DFT results

Crystal & Space group & Functional & Remark & Energy of mixing from AgB and AgC in the P63/mmc structure [meV/atom] \\
\hline
Ag2BC & P-6m2 & LAK & doubtful: it includes the strain energy of another functional's geometry & -81.56 \\